Simulation summary

Within PBEsol, ZnCo3F8 (P2/m, No. 10) (remark: doubtful: it includes the strain energy of another functional's geometry) is found to have an E_f of -1.76 eV/atom.
CdSnSeTe (P3m1) was studied in PBEsol, where its crystal density equals 5.593 g/cc, its average nearest-neighbor distance equals 2.767 Å, its unit-cell parameter a equals 4.869 Å, its c-axis length equals 6.329 Å and its average distance from the Sn site to its 4 nearest neighbors equals 2.862 Å.
Within rSCAN, a sheet of GeSb2Te4 (-1% uniaxial strain in its plane, at right angles to a shortest lattice vector) (remark: doubtful) is found to have an ionization potential (IP) of 4.69 eV.
Nb2Hf3C5 (R-3m, No. 166) (at 5 GPa) was studied in r2SCAN, where its calculated electronic band gap equals 0.00 eV.
In5B3N8 (Cmm2) was studied in PBEsol, where its V/N equals 11.2 Å³ per atom.
ZnSO4 (F-43m, No. 216) was studied in PBE, where its conduction-band effective mass equals 0.50 m_e.
Within PBE, AlTi2La3O9 (P-3m1, No. 164) is found to have a net spin moment of 0.06 Bohr magnetons per atom.
alumotantite (TaAlO4) (-1% uniaxial strain along [010]) was studied in PBE, where its hole effective mass mh* harmonically averaged over directions equals 1.480 m_e.
Within rev-vdW-DF2, Mo3WS8 (P63/mmc, No. 194) is found to have a compression modulus of 63 GPa.
Within r2SCAN, Ga4I7 (R-3m) (on the lattice of Ga4Br7) is found to have a hole effective mass mh* harmonically averaged over directions of 0.722 m_e.
Within optB88-vdW, Ti2Hf2C3N (R3m, No. 160) (at 3 GPa) is found to have a V/N of 11.0 Å³ per atom.
MgZnO2 (R-3m) was studied in PBE, where its V/N equals 9.9 Å³ per atom.